Simulation summary

At the r2SCAN with half a core hole level, an O atom (of a hydroxyl; neighbours Zn at 1.97 Å (which has 4 O), Zn at 2.17 Å (4 O), In at 2.20 Å (5 O); H at 0.970 Å; 0.97 Å from the defect) at interstitial H (charge +1; as a hydroxyl; nearest metals Zn at 2.4 Å, In at 2.6 Å, Zn at 2.6 Å, Zn at 2.8 Å and In at 2.9 Å) in a-InGaZnO4 (low density, 5.24 g/cc) (remark: such values missed their lab check; a learned potential made the glass) shows an O K-edge NEXAFS onset shift referenced to the same atom without the defect of 2.75 eV and an O K-edge absorption centroid shift relative to the same atom without the defect of 1.06 eV.